Computed values

* monoclinic zirconium oxide (space group P21/c), Cl-Ta pair (Cl_O–Ta_Zr), charge +1, spin 1/2, on the O site with 3 Zr at a mean 2.09 Å, about C1 symmetry, nucleus: Zr with 7 O at 2.05 to 2.26 Å, 3.49 Å from the atom with the most spin: PBEsol on HSE06 geometries (remark: hardly checked against measurements for such a metal; the isotropic part is numerically unsure by about 3 MHz; the isotropic part lacks core polarization) isotropic ⁹¹Zr hyperfine coupling a -5.03 MHz